Calculated properties

NaS$_2$Sb (C2/m)
functional: r²SCAN
minimum distance from Na to any other atom: 2.791 Å

Ba3ZnO4 (R-3c)
functional: PBEsol
VRH shear modulus G: 34.42 GPa
Young's modulus (Voigt–Reuss–Hill average): 90.21 GPa
c$_{11}$: 142.2 GPa
c$_{12}$: 61.68 GPa
c$_{13}$: 52.77 GPa

Be$_2$CdSe$_4$Zn (I-42m)
functional: vdW-DF2
formation energy: -0.70 eV per atom

HgSSeZn (R3m)
functional: PBEsol
formation energy: -0.43 eV per atom